{"formula": "LiMnRuBr6", "sg": "P-1", "xc": "r²SCAN+U+rVV10", "net magnetic moment μ [μ_B/atom]": 0.00}
{"formula": "magnesium monosulfide (MgS)", "sg": "R3m, no. 160", "xc": "r²SCAN", "net magnetic moment μ [μ_B/atom]": 0.00}
{"formula": "BN", "sg": "F-43m", "xc": "vdW-DF-cx", "net magnetic moment μ [μ_B/atom]": 0.00}
{"formula": "Pd₃CoHg₂Se₆", "sg": "P-3m1, no. 164", "xc": "r²SCAN", "net magnetic moment μ [μ_B/atom]": 0.00}
{"formula": "SnPd₂Sr₂", "sg": "Fdd2, no. 43", "xc": "r²SCAN", "net magnetic moment μ [μ_B/atom]": 0.00}
{"formula": "LiSi₂B", "sg": "I-42d, no. 122", "xc": "GGA-PBE", "net magnetic moment μ [μ_B/atom]": 0.00}
{"formula": "NiMnSc2O6", "sg": "P21/c", "xc": "r²SCAN+U", "remark": "the magnetic order is undecided", "net magnetic moment μ [μ_B/atom]": 0.50}
{"formula": "ruthenium diselenide (RuSe₂)", "sg": "Pnnm, no. 58", "xc": "r²SCAN", "net magnetic moment μ [μ_B/atom]": 0.00}
{"formula": "technetium(III) bromide (TcBr₃)", "sg": "R-3c, no. 167", "xc": "r²SCAN+rVV10", "net magnetic moment μ [μ_B/atom]": 0.00}
{"formula": "Fe₂BaS₃", "sg": "Cmcm, no. 63", "xc": "r²SCAN+rVV10", "net magnetic moment μ [μ_B/atom]": 0.00}
{"formula": "MnNaTe₂", "sg": "Pc, no. 7", "xc": "r²SCAN", "net magnetic moment μ [μ_B/atom]": 0.00}
{"formula": "AuPbAgTeSe", "sg": "Cmc2₁, no. 36", "xc": "r²SCAN+rVV10", "net magnetic moment μ [μ_B/atom]": 0.00}
{"formula": "Pt₂Y₃Si", "sg": "Pnma, no. 62", "xc": "r²SCAN", "net magnetic moment μ [μ_B/atom]": 0.00}
{"formula": "Cd₈Au₉Sr₂", "sg": "R-3m, no. 166", "xc": "r²SCAN", "net magnetic moment μ [μ_B/atom]": 0.00}
{"formula": "V₂Ag₃F₁₄", "sg": "C2/m, no. 12", "xc": "r²SCAN+U", "net magnetic moment μ [μ_B/atom]": 0.00}
{"formula": "francium astatide (FrAt)", "sg": "Pm-3m, no. 221", "xc": "r²SCAN+rVV10", "net magnetic moment μ [μ_B/atom]": 0.00}